Calculated properties

Crystal	Case	Theory	Remark	Result
a Si dangling bond (backed by two Si and one O) with B in place of the Si near the interface of HfO2/SiO2 on Si(001)	0.5 Å into the Si from interface 4, the lower (001) face of Si against SiO2	r2SCAN	one site in one model; not checked against measurements	passivation reaction energy (negative if exothermic) exchanging atoms with α-rhombohedral B and Si (Fermi level at mid-gap of Si) -0.29 eV
Si0.75Ge0.25(110)/SiO2 interface with Si0.75Ge0.25 pseudomorphically strained to Si	Si dangling bond (backed by three Si, a centre of the Pb family) with B in place of the Si near the interface, 0.8 Å from interface 2 on the Si0.75Ge0.25 side	r2SCAN	one site in one model; not checked against measurements	passivation reaction energy (negative if exothermic) exchanging atoms with α-rhombohedral B and Si (Fermi level at mid-gap of Si0.75Ge0.25) 0.11 eV
Si dangling bond (backed by two O and one Si) with B in place of the Si near the interface of SiO2 on Si(001) (model 2)	within non-crystalline SiO2, 0.9 Å from interface no. 1	HSE06	one site in one model; the defect moves or rebonds away from this site; not checked against measurements	passivation reaction energy (negative if exothermic) exchanging atoms with α-rhombohedral B and Si (Fermi level at mid-gap of Si) 0.44 eV